Calculations on HfSiC2 (R3m) with DFT (r2SCAN) yield a formation energy of -0.15 eV per atom.

Calculations on a neutral P interstitial in GaAl2PAs2 (P3m1) (24-atom cell) with B3LYP (remark: doubtful) yield a calculated widest band gap in the vicinity of the Fermi level of 0.699 eV, a net spin magnetization integrated over the cell of 0.500 Bohr magnetons and a maximum spin magnetic moment on a single atom of 0.087 Bohr magnetons.